When AuIn4Pt (space group No. 123) is calculated with r²SCAN, the interband ε2 at 3 eV is 11 and the interband ε2 at 5 eV is 4.3.
When Fe2Ti3 (space group No. 123) is calculated with r²SCAN, the interband ε2 at 3 eV is 30 and the interband ε2 at 5 eV is 9.8.